Simulation summary

Formula  Case  Method  Remark  Result
one V atom on free-standing monolayer 1H-MoSe2 with a vacancy of one Mo and all its six Se neighbours  at its deepest site  r2SCAN+rVV10  -  atom–sheet distance, measured from the sheet's mid-plane 0.00 Å; net Bader charge of V 1.14 e; Hirshfeld magnetic moment of V 1.40 μ_B; total magnetic moment 1 μ_B; shortest V-Se distance 2.51 Å; shortest V-Mo distance 2.62 Å
Zr(NMe2)4 adsorbed on Si(111), with one Cl on each top Si atom  adsorbed without dissociation, 0.87/nm²  r2SCAN+rVV10  the gap nearly closes, so it's sensitive to the cell and method  surface deformation energy 0.01 eV; adsorbate preparation energy 0.08 eV; adsorbate-surface interaction energy relative to the deformed fragments -0.69 eV; E_ads,nl (nonlocal dispersion part of the adsorption energy) -0.52 eV